DFT results

[rev-vdW-DF2] the reaction CO* → C* + O* on Mo(321) (remark: not checked against measurements): reaction energy for separately adsorbed reactants and products = -1.35 eV
[r2SCAN+rVV10] a-Al2O3 with a surface OH coverage of 7.2 per nm², reaction acetone → acetone* (bound by its C and its O), slab cell with a surface area of 1.11 nm² (remark: not checked against measurements; one patch of a glass that a learned potential made; the slab has a lower form): energy change from isolated reactants to adsorbed products, surface annealed = -0.86 eV
[optB88-vdW//rev-vdW-DF2] the reaction CHCHCHCCCHO* → CCHCHCCCHO* + H* on Ir(211) (remark: not checked against measurements): reaction energy for separately adsorbed reactants and products = -0.18 eV
[rev-vdW-DF2] surface reaction CH2NH* → CHNH* + H* on the Al-terminated γ-TiAl(110) surface (remark: not checked against measurements): reaction energy for separately adsorbed reactants and products = -0.42 eV
[HSE06-D3(BJ)//r2SCAN+rVV10] Cu2O(100) with 5.6 bridging OH per nm² (a model of copper's native oxide), reaction [C5H7O2]* + Ru(EtCp)2 → EtCp* + [C5H7O2]Ru(EtCp)* (Ru(EtCp)2 = bis(ethylcyclopentadienyl)ruthenium) at a full inhibitor layer of acetylacetone (enol) (bound by Hacac + OH* → C5H7O2* + H2O; 2.8 per nm²), 1.43 nm² cell (remark: not checked against measurements): energy change of reaction from isolated reactants to adsorbed products = 2.46 eV
[rev-vdW-DF2] reaction HCl* + O* → OH* + Cl* on Ni/Si-terminated NiSi(111) precovered with 10.4 O per nm², lateral cell area: 1.16 nm² (remark: not checked against measurements; the surface itself rearranges; the layer rearranges into a lower form than its reference; an adsorbed state may be short-lived; the layer has a lower arrangement that the search missed; the search may have missed a lower arrangement of the layer; may include a further rebuilding of the surface): reaction energy for separately adsorbed reactants and products = -0.64 eV
[optB88-vdW//r2SCAN+rVV10] a-HfO2 with a surface OH coverage of 6.7 per nm², reaction O-H* + Ru(EtCp)(dmpd) → O-Ru(dmpd)* + EtCpH (Ru(EtCp)(dmpd) = (2,4-dimethylpentadienyl)(ethylcyclopentadienyl)ruthenium), slab cell with a surface area of 1.19 nm² (remark: not checked against measurements; one patch of a glass that a learned potential made): energy change of reaction from isolated reactants to adsorbed products = -0.29 eV, ΔE, separated reactants → separated products = 0.54 eV, gaseous product desorption energy = 0.83 eV
[r2SCAN+rVV10//rev-vdW-DF2] surface step [AlH(Me-amd)]_ads → [AlH]_ads + [Me-amd]_ads on the Al/Ir-terminated (110) facet of IrAl, Me-amd: N,N'-dimethylacetamidinate (remark: this method puts whole depositions too far uphill; a bond is so stretched that an adsorbate may be little more than its pieces): reaction energy for separately adsorbed reactants and products = 1.06 eV
[rev-vdW-DF2] the reaction CHC* → C2* + H* on Si-terminated HfSi(210) (axes b < c < a) (remark: not checked against measurements): reaction energy for separately adsorbed reactants and products = 0.20 eV
[optB88-vdW//r2SCAN+rVV10] clean W(110), reaction Hf(NMe2)4 → C8H23HfN4* + H* (by C-H scission; Hf(NMe2)4 = tetrakis(dimethylamido)hafnium) at a full inhibitor layer of methanesulfonic acid (bound by MeSO3H → CH3SO3* + ½ H2; 6.1 per nm²), slab cell with a surface area of 1.48 nm² (remark: not checked against measurements; a product has no bond to the surface, and might desorb; includes a rearrangement of the surface; the inhibitors move aside, over an unknown barrier): energy change of reaction from isolated reactants to adsorbed products = -0.70 eV
[r2SCAN on r2SCAN+rVV10 geometries] Ta3N5 in non-crystalline form, reaction Ta-N + H2O → Ta-OH + H-N of one molecule with one Ta-N bond, avg. over 3 typical bond sites (remark: the same calculation in r2SCAN+rVV10 missed its lab check on reaction energies; a learned potential made the glass; the search is unsure in glasses with a metal; many such bonds gave no path; at some sites the attacked bond doesn't fully break): overall reaction energy from the free gas molecule and guest-free glass to the product (negative if downhill) = -0.53 eV
[optB88-vdW//rev-vdW-DF2] dissociation step CNH2(ad) → NH2(ad) + C(ad) on β-Mo2N(001) with mixed Mo/N termination (remark: not checked against measurements): reaction energy for separately adsorbed reactants and products = -0.92 eV
[optB88-vdW//r2SCAN+rVV10] clean Cu(111), reaction HfCpCl3 → HfCl3* + C5H5* (HfCpCl3 = trichloro(cyclopentadienyl)hafnium), slab cell with a surface area of 0.88 nm² (remark: not checked against measurements): energy change of reaction from isolated reactants to adsorbed products = -0.63 eV
[r2SCAN+rVV10] amorphous Si2N2O (1.7 NH2/nm², 3.4 OH/nm², 3.4 NH/nm²), reaction N-H* + MoCl5 → N-MoCl4* + HCl, slab cell with a surface area of 1.18 nm² (remark: not checked against measurements; its edge-sharing tetrahedra may be unusually reactive; one patch of a glass that a learned potential made; the slab has a lower form): ΔE, separated reactants → separated products = -0.39 eV
[r2SCAN+rVV10//rev-vdW-DF2] AlHF2(a) → AlF2(a) + H(a) on NiAl(110)-Al/Ni (remark: this method puts whole depositions too far uphill): reaction energy for separately adsorbed reactants and products = -0.13 eV
[optB88-vdW//r2SCAN+rVV10] clean Co(0001), reaction [C2H3O2]* + Ru(tmm)(CO)3 → [C2H3O2]Ru(tmm)(CO)2* + CO (Ru(tmm)(CO)3 = tricarbonyl(trimethylenemethane)ruthenium) at a full inhibitor layer of acetic acid (bound by AcOH → C2H3O2* + ½ H2; 6.8 per nm²), slab cell with a surface area of 1.47 nm² (remark: not checked against measurements): energy change of reaction from isolated reactants to adsorbed products = 0.68 eV